Calculated properties

HSE12s gives Mo1 Ta1 W6 (P4/mmm) a computed VBM–CBM gap of 0.00 eV.
DFT-HSE06 predicts that cubic LaTiO3 (P = 8 GPa) has a computed VBM–CBM gap of 0.00 eV. Measurements on LaTiO3 (perovskite) at ambient pressure find a band gap of 0.2 eV (Mott insulator).
LAK predicts that Hf1 S6 Zr1 (Pm) has a computed VBM–CBM gap of 1.67 eV.
vdW-DF3-opt2 gives Ba1 Ge2 Ni1 (Cmcm) a computed VBM–CBM gap of 0.00 eV.
DFT-r2SCAN gives Cd3 Ni2 Zr1 (P6/mmm) a computed VBM–CBM gap of 0.00 eV.
DFT-HSE06 predicts that Al2 Rh2 Y1 (I4/mmm) has a computed VBM–CBM gap of 0.00 eV.
GW (G0W0@HSE06) gives ZnSe (I-43m) a computed VBM–CBM gap of 3.39 eV. Experiment gives ZnSe (F-43m) a band gap of 2.58 eV (298 K, direct).
mTASK gives Co1 La1 Zn3 (Pm-3m) (P = 15 GPa) a computed VBM–CBM gap of 0.00 eV.
DFT-HSE06 predicts that O4 Te3 U4 (I4/mmm) (remark: doubtful) has a computed VBM–CBM gap of 0.00 eV.
HSE12 gives Na4Ag2I5Cl (C2/m) a computed VBM–CBM gap of 3.55 eV.
HSE06+D3(BJ) predicts that S1 Sc2 Se2 (R3m) has a computed VBM–CBM gap of 2.15 eV.
DFT (LDA) gives C3H8ClNO4 (P21/c) (P = 2 GPa) a computed VBM–CBM gap of 6.69 eV.
sX-LDA predicts that Bi2 S3 Te3 Y2 (Pm) has a computed VBM–CBM gap of 0.90 eV.
DFT-PBEsol gives LiS (I4/mmm) a computed VBM–CBM gap of 1.36 eV.
DFT-r2SCAN predicts that As1 Ce1 O1 Ru1 (P4/nmm) has a computed VBM–CBM gap of 0.00 eV.
DD-PBE0 predicts that C6 N12 O16 (P21/c) has a computed VBM–CBM gap of 5.97 eV.
r2SCAN+D3(BJ)-ATM gives Cu2 Ga1 In1 O4 (R-3m) a computed VBM–CBM gap of 0.80 eV.
DFT-r2SCAN gives Fe1 Ga4 Mn4 Ni4 Ru3 (P-43m) (under uniaxial strain of -0.75% in the [111] direction) a computed VBM–CBM gap of 0.00 eV.
DFT-PBEsol gives Al4 La1 Nb2 (I4/mmm) a computed VBM–CBM gap of 0.00 eV.
rev-vdW-DF2 gives Bi4 I2 Ru1 (I4/m) a computed VBM–CBM gap of 0.38 eV.
TPSS predicts that Ba4 Br1 I1 N2 (R-3m) has a computed VBM–CBM gap of 1.11 eV.
DFT-HSE06 predicts that B2 O6 Pb1 Zr1 (R-3) has a computed VBM–CBM gap of 5.45 eV.
DFT-PBEsol gives Mn3Fe3PtCo (P4mm) (+1.5% biaxial strain in the (001) plane) (remark: doubtful) a computed VBM–CBM gap of 0.00 eV.
rVV10 predicts that Co1 Mn1 O4 (P21) (remark: doubtful) has a computed VBM–CBM gap of 0.00 eV.